Sc3In2N5 (Immm); LDA (remark: doubtful: it includes the strain energy of another functional's geometry); E_form: -1.35 eV per atom
CuPt-ordered InGaAs2 (R3m), zinc at the indium position (Zn_In), under -1% of biaxial strain in the (0001) plane ({111} on the underlying cubic axes), 14.3% Zn; GGA-PBEsol; cell length a: 4.118 Å; c: 20.31 Å; average distance from the impurity site to the 4 nearest atoms: 2.422 Å; relative change in volume per atom: -1.041 %
LiCuZr4S8 (I-4m2), neutral sulfur monovacancy (V_S) (next to 1 Cu and 3 Zr), 28-atom cell, from the pure elements; RPBE (remark: doubtful: it includes the strain energy of another functional's geometry); formation energy E_f: 4.03 eV
WMoS2Se2 (Cm), freestanding sheet, 1 layer; LDA; energy of cleavage: 0.32 J/m^2
HfZr2TiTe8 (P2/m); optB88-vdW (remark: doubtful: the average over energy may be far from the value at the Fermi level itself, and can even change the other way); density of states N(E) averaged over approximately E_F ± 0.4 eV: 0.340 states/eV per atom
Ti2TaNbCo12 (I4/mmm); PW91 (remark: doubtful: it includes the strain energy of another functional's geometry); E_mix (ref. TiTaCo6 and TiNbCo6, both P4/mmm): 0.095 meV/atom
TiMoW2Fe8 (P3m1); LDA; E_form: -0.24 eV per atom
TaGe2 (P6222); GGA-PBEsol; density of states N(E) averaged over approximately E_F ± 0.4 eV: 0.328 states/eV per atom
ZrWC2 (R-3m), Hf substituting for Zr, 1 in 7; GGA-PBEsol; density of states N(E) averaged over approximately E_F ± 0.4 eV: 0.293 states/eV per atom
MgCdS2(11-20) surface (P3m1), 8.2 Å film; PBE0@PBE; computed electronic band gap: 4.22 eV
Cr2In(1 0 1) surface (I4/mmm), 8.6 Å film; r²SCAN; work function φ: 3.67 eV
Sc4InN5 (I4/mmm), Pb substituting for In, 1 in 5; GGA-PBEsol; computed E_LUMO − E_HOMO: 0.000 eV
InGaAl2O6 (Cm); GGA-PBE; mean nearest-neighbour (NN) distance of gallium for a coordination number of 4: 1.861 Å; mean nearest-neighbour (NN) distance of indium for a coordination number of 4: 2.139 Å
CoMnCTe (Pmn21); GGA-PBEsol; density of states N(E) averaged over approximately E_F ± 0.2 eV: 0.555 states/eV per atom; spin polarization near the Fermi level: -11.75 %; largest atomic spin magnetic moment: 1.987 μB
SnGe (F-43m); MACE-MPA-0 (machine-learned potential); E_form: 0.02 eV per atom
YSi2NbO8 (I-4), indium at the silicon position (In_Si) (site 2 of 2), 1 in 4; GGA-PBEsol; net spin magnetisation per cell: 1 μB; largest atomic spin magnetic moment: 0.221 μB